Simulation summary

At the PBEsol level, GaAlSc$_2$ (No. 38) (remark: doubtful: the cell and its end members may not have kept one structure) shows an energy of mixing ΔE$_{mix}$ (reference states: ScGa and ScAl, both in space group Cmcm) of 7.868 meV atom⁻¹.